Calculated properties

According to SevenNet-l3i5 (machine-learned potential), Y2Mn2O7 [Fd-3m] (+0.75% biaxial strain in the (001) plane) has an E_strained − E_unstrained of 1.308 meV per atom and a mean biaxial stress (tension positive) of 2.398 GPa. At the PBEsol level, monoclinic InLiMoO4 [No. 8] shows a ρ_calc of 3.733 g/cm^3, a mean NN distance of 1.871 Å, a unit-cell edge length a of 14.54 Å, a cell length b of 6.088 Å, a c lattice constant of 5.901 Å and an angle β between the conventional lattice vectors a and c of 106.3 degrees. According to rigid-ion Morse (force field), orthorhombic ZrSnO4 [No. 65] (-2% equibiaxial strain in (010)) has an E_strained − E_unstrained of 19.75 meV per atom and a mean biaxial stress (tension positive) of -13.37 GPa. According to PBEsol, orthorhombic Si2GeO6 [No. 21] (remark: doubtful) has a reciprocal of the direction-averaged inverse hole effective mass of 2.995 m_e.